DFT results

Q: What does MACE-MPA-0 (machine-learned potential) give for a (11-20)-oriented ordered AlP₀.₅As₀.₅ surface (No. 156) (t_film = 11.9 Å)?
A: The surface energy σ is 0.6 J m⁻².

Task: estimate the GGA-PBEsol result for a (100)-oriented B₂CoNi surface (No. 11) (t_film = 3.7 Å).
Answer: surface energy σ 2.9 J m⁻²

Task: estimate the GGA-PBE result for a (100)-oriented tetragonal Si₂W surface (t_film = 9.7 Å).
Answer: surface energy σ 2.7 J m⁻²

Task: estimate the GGA-PBE result for a (110)-oriented Al₂CuRu surface (No. 123) (t_film = 6.5 Å).
Answer: surface energy σ 1.6 J m⁻²

Task: estimate the GGA-PBE result for a (010)-oriented Al₆AsP₄Sb surface (No. 8) (t_film = 6.0 Å) (remark: doubtful: it includes the strain energy of another functional's geometry).
Answer: surface energy σ 0.9 J m⁻²

Q: What does SevenNet-l3i5 (machine-learned potential) give for a (110)-oriented Al₂NiPt surface (No. 123) (t_film = 10.5 Å)?
A: The surface energy σ is 1.3 J m⁻².

Q: What does GGA-PBEsol give for the (11-20) surface of CuPt-ordered GaAlAs2 (R3m) (4.0 Å film)?
A: The surface energy σ is 0.6 J m⁻².

Q: What does GGA-PBEsol give for a (010)-oriented AuLa₂Pt surface (No. 38) (t_film = 5.9 Å)?
A: The surface energy σ is 1.1 J m⁻².

Task: estimate the GGA-PBEsol result for a (11-20)-oriented AsBiGaIn surface (No. 156) (t_film = 6.5 Å).
Answer: surface energy σ 0.4 J m⁻²

Q: What does PW91 give for a (001)-oriented SeTi surface (No. 62) (t_film = 15.7 Å) (remark: doubtful: it includes the strain energy of another functional's geometry)?
A: The surface energy σ is 1.0 J m⁻².

Task: estimate the r²SCAN result for a (001)-oriented Ni₃Ta surface (No. 59) (t_film = 9.0 Å).
Answer: surface energy σ 2.8 J m⁻²

Q: What does optB88-vdW give for the (11-20) surface of In2Al5 (R-3m) (4.6 Å film) (remark: doubtful: it includes the strain energy of another functional's geometry)?
A: The surface energy σ is 0.6 J m⁻².

Task: estimate the r²SCAN result for the (001) surface of alpha-cristobalite SiO2 (P41212) (10.3 Å film) (remark: doubtful: it includes the strain energy of another functional's geometry).
Answer: surface energy σ 2.3 J m⁻²
Measurements on SiO2 (phase not stated) find a mean surface energy of 0.287 J/m² (surface free energy in vacuo).

Task: estimate the GGA-PBE result for the (010) surface of HfZrO4 (Pmmn) (5.4 Å film).
Answer: surface energy σ 1.6 J m⁻²

Q: What does r²SCAN give for a (11-20)-oriented InN₃ScY surface (No. 156) (t_film = 5.0 Å)?
A: The surface energy σ is 2.4 J m⁻².

Task: estimate the rev-vdW-DF2 result for a (110)-oriented rock-salt NZr surface (t_film = 8.1 Å) (remark: doubtful: it includes the strain energy of another functional's geometry).
Answer: surface energy σ 3.0 J m⁻²

Task: estimate the LDA result for a (101)-oriented BCo₂ surface (No. 140) (t_film = 6.5 Å) (remark: doubtful: it includes the strain energy of another functional's geometry).
Answer: surface energy σ 3.6 J m⁻²

Q: What does MS2 give for a (10-10)-oriented FeH₈Mg₂Sr surface (No. 164) (t_film = 3.9 Å) (remark: doubtful: it includes the strain energy of another functional's geometry)?
A: The surface energy σ is 0.5 J m⁻².

Q: What does LDA (VWN) give for a (001)-oriented rock-salt InP surface (t_film = 10.9 Å) (remark: doubtful: it includes the strain energy of another functional's geometry)?
A: The surface energy σ is 0.5 J m⁻².
In the lab, InP (F-43m) shows a surface energy of 0.86 J/m² ((110) face, fracture surface energy).

Task: estimate the PBE+D3(BJ) result for a (111)-oriented In₃La surface (No. 221) (t_film = 8.3 Å) (remark: doubtful: it includes the strain energy of another functional's geometry).
Answer: surface energy σ 1.0 J m⁻²

Q: What does GGA-PBEsol give for a (010)-oriented AgAu₂ surface (No. 71) (t_film = 10.2 Å)?
A: The surface energy σ is 1.2 J m⁻².

Q: What does LDA give for a (001)-oriented ordered PtGe₀.₅Si₀.₅ surface (No. 14) (t_film = 3.7 Å) (remark: doubtful: it includes the strain energy of another functional's geometry)?
A: The surface energy σ is 1.2 J m⁻².

Q: What does GGA-PBEsol give for a (111)-oriented fcc Co surface (t_film = 12.0 Å)?
A: The surface energy σ is 2.4 J m⁻².
In the lab, Co (Fm-3m) shows a mean surface energy of 2.282 J/m² (high temperature, near melting point).

Task: estimate the GGA-PBEsol result for a (11-20)-oriented Li₃N surface (No. 191) (t_film = 12.6 Å).
Answer: surface energy σ 0.9 J m⁻²